{"compound": "La2PtPd5", "space_group": "Pbam", "system": "neutral antisite La on the Pd sublattice (La_Pd) (site 1 of 3), 32-atom cell, from the pure elements", "method": "DFT (r2SCAN)", "formation energy [eV]": 1.34}
{"compound": "HfV8MoW2", "space_group": "P3m1", "method": "DFT (r2SCAN)", "volume [Å³/atom]": 14.6}